DFT results

According to HSE06, RaPd2S4 [P2_1/m] has a computed E_g of 1.8 eV.
At the HSE06 level, Sr3NiIrO6 [R-3c] shows a computed E_g of 1.4 eV.
At the HSE06 level, LiCuU2O2Se2 [P-4m2] shows a computed E_g of 1.4 eV.
According to r2SCAN+U, Sr2YCu2FeO7 [Ima2] has a computed E_g of 1.2 eV.